Calculated properties

Within r2SCAN+rVV10, P63/mmc La(0001) grown on Ccce AuSn4(001) is found to have a work per unit area to separate the interface into two free surfaces of 2.19 J/m², a minimum interfacial distance of 3.05 Å and a contact potential difference Φ(film) − Φ(substrate) of -0.986 eV.
Fm-3m Co2MnSn(100) grown on Fm-3m SrS(100) was studied in r2SCAN+rVV10 (remark: this method failed a lab check: work of separation), where its work per unit area to separate the interface into two free surfaces equals 1.25 J/m².
R3m NiS(10-11) grown on Fm-3m Li2Se(111) was studied in r2SCAN+rVV10 (remark: this method failed a lab check: work of separation), where its work per unit area to separate the interface into two free surfaces equals 0.339 J/m².
Within r2SCAN+rVV10, Fd-3m Si(110) grown on Pmc21 ScAlN2(110) [wurtzite (10-10)], fit 2 is found to have a work per unit area to separate the interface into two free surfaces of 1.98 J/m², a minimum interfacial distance of 1.80 Å and an interfacial dipole energy of 2.48 eV.
Within r2SCAN+rVV10, Pa-3 PdSb2(100) grown on P4/mmm TiAlN2(001) [rock salt (100)] is found to have a work per unit area to separate the interface into two free surfaces of 1.43 J/m², a minimum interfacial distance of 2.76 Å and a contact potential difference Φ(film) − Φ(substrate) of 2.95 eV.
Fm-3m Cu(110) grown on P63/mmc Mg3BN3(10-12) was studied in r2SCAN+rVV10 (remark: this method failed a lab check: work of separation), where its work per unit area to separate the interface into two free surfaces equals 1.58 J/m².
Pcca BiGaO3(010) grown on R-3 La4Ti3O12(0001) was studied in r2SCAN+rVV10, where its work per unit area to separate the interface into two free surfaces equals 1.04 J/m², its minimum interfacial distance equals 2.33 Å and its interfacial dipole energy equals 0.00792 eV.
Within r2SCAN+rVV10, C2/m As2Te3(201) on Fm-3m SnF3(100) is found to have a work per unit area to separate the interface into two free surfaces of 0.204 J/m², a minimum interfacial distance of 3.00 Å and an interfacial dipole energy of -0.733 eV.